Calculated properties

crystal  symmetry  case  functional  remark  calculated band gap [eV]
AgYMg2  F-43m, cubic  (1 1 0) slab, 9.9 Å slab  HSEsol+SOC  -  0.00
ZnNaK2F6  Fm-3m, cubic  -  HSE06  -  0.00
AgCo  P-3m1, trigonal  (10-10) slab, 9.3 Å slab  PBEsol  -  0.00
GaMoO4  I4_1md, tetragonal  (1 1 0) slab, 9.2 Å slab  HSE06  doubtful  0.26